Calculated properties

* Cu4ZrSnS6 (Cm): r2SCAN (remark: doubtful: the cell and its end members may not have kept one structure) excess enthalpy over a mechanical mixture of Imm2 Cu$_{2}$SnS$_{3}$ and Imm2 Cu$_{2}$ZrS$_{3}$ 44.98 meV atom⁻¹